DFT results

formula & functional & remark & barrier height from the adsorbed reactant to the transition state [eV] \\
\hline
the reaction OOH* → O2* + H* on W(110) & RPBE//rev-vdW-DF2 & only an estimate, as no saddle converged & 0.17 \\
splitting of IrH(PF$_{3}$)$_{2}$* into IrH(PF$_{3}$)* + PF$_{3}$* on the mixed aluminum/iridium-terminated IrAl(110) surface & r²SCAN+rVV10//rev-vdW-DF2 & the same calculation in rev-vdW-DF2 missed its lab check; only an estimate, as no saddle converged & 1.00 \\